[r2SCAN+U+rVV10] RbKNiBr4 (space group P2_1/m, #11): nearest-neighbour bond length d(Ni–Br) = 2.39 Å, nearest-neighbour bond length d(K–Br) = 3.31 Å, nearest-neighbour bond length d(Rb–Br) = 3.44 Å
[r²SCAN] NbAlB4 (space group Immm, #71): ⟨V_Bader⟩(Nb) = 11.9 Å³, ⟨V_Bader⟩(Al) = 4.5 Å³, ⟨V_Bader⟩(B) = 9.3 Å³